Compound, Space group, Case, Functional, Remark, Result
MgO (magnesium monoxide), No. 225, "(Ti_Mg–B_Mg) defect complex, charge 0, spin 3/2, about C1 symmetry", HSE06, a state with opposed spins is lower; the ground state is unsure, total spin population on the B atoms 0.67 electrons; total spin population on the Mg atoms 0.12 electrons; total spin population on the O atoms 0.53 electrons; total spin population on the Ti atoms 1.68 electrons
cubic boron nitride, -, "(Si_B–Si_B) defect complex, charge +1, spin 1/2, about C2v symmetry", HSE06, -, total spin population on the B atoms 0.23 electrons; total spin population on the N atoms 0.34 electrons; total spin population on the Si atoms 0.43 electrons